Computed values

## InGaZnO4 quenched into the amorphous state at 270 K ps⁻¹, In atom (with a share of the trapped electrons; neighbours O at 2.11, 2.18, 2.19, 2.44 and 2.58 Å; nearest metal Ga at 2.72 Å; 1.71 Å from the defect) at an O vacancy (charge 0; the missing O was bonded to 2 In and 1 Ga; nearest metals Ga at 1.6 Å, In at 1.7 Å, In at 2.5 Å, In at 3.5 Å and In at 3.5 Å)
HSE06 ΔSCF on r2SCAN geometries results
remark: not checked against measurements; a learned potential made the glass
ΔE_B(In 3d) with respect to the pristine-film In average: -0.08 eV

## amorphous In-Ga-Zn oxide (In:Ga:Zn = 5:1:3), In atom (neighbours O at 2.05, 2.11, 2.13, 2.14 and 2.28 Å; nearest metal Zn at 3.13 Å), defect-free, quenched sample 3
r2SCAN ΔSCF results
remark: not checked against measurements; a learned potential made the glass
ΔE_B(In 3d) with respect to the pristine-film In average: -0.16 eV

## bixbyite diindium trioxide, indium-site gallium neighboring the oxygen self-interstitial, charge +2, on the In site with 6 O at 2.13 to 2.23 Å, atom: In with 6 O at 2.10 to 2.59 Å, 3.5 Å from the defect
r2SCAN ΔSCF results
remark: such values missed their lab check, which had only other elements
In 3d core-level shift relative to the same site in the perfect crystal: 0.95 eV
In 3d binding energy minus its site-averaged value in the defect-free lattice: 0.97 eV
initial-state component of the indium 3d XPS chemical shift, referenced to the same crystallographic site in the defect-free host: 0.98 eV
ΔE_B(In 3d) due to final-state effects (vs. the same site in the pristine host): -0.03 eV

## amorphous In-Ga-Zn oxide (In:Ga:Zn = 10:1:1), In atom (with a share of the trapped electrons; neighbours O at 2.19, 2.23, 2.27, 2.34 and 2.53 Å; nearest metal In at 2.77 Å; 3.47 Å from the defect) at interstitial H (charge -1; as a hydroxyl; nearest metals In at 2.5 Å, In at 2.6 Å, In at 2.8 Å, In at 2.8 Å and Zn at 3.4 Å)
LAK ΔSCF on r2SCAN geometries results
remark: not checked against measurements; a learned potential made the glass; it may ionize in a larger cell; metals trap two of the electrons, and in HSE06 such forms are almost never as stable as charge +1; without the cell's charged background, about 0.2 eV higher per unit of positive charge
ΔE_B(In 3d) with respect to the pristine-film In average: -0.40 eV